1. a-InGaZnO4 model prepared by cooling at 270 K/ps, Ga atom (bonded to 4 O at 1.80 to 1.92 Å) (the lower in coupling of 2 such), defect-free, quenched sample 2: LAK on r²SCAN geometries (remark: such values missed their lab check; a learned potential made the glass) C_Q (e²qQ/h) of ⁷¹Ga -21.2 MHz